*CH$_{2}$ → *CH + *H on the Al/Ir-terminated IrAl(110) facet
functional: r²SCAN+rVV10//rev-vdW-DF2
remark: the same calculation in rev-vdW-DF2 missed its lab check
activation barrier from the adsorbed reactant: 0.63 eV